{"compound": "RaCaSi", "space_group": "P4/nmm, #129", "method": "r2SCAN meta-GGA", "calculated lowest direct energy gap with spin–orbit effects [eV]": 0.21}
{"compound": "(H5O2)2(SeO4)", "space_group": "P-421c, #114", "method": "r2SCAN+rVV10", "average electron effective mass [m_0]": 0.68}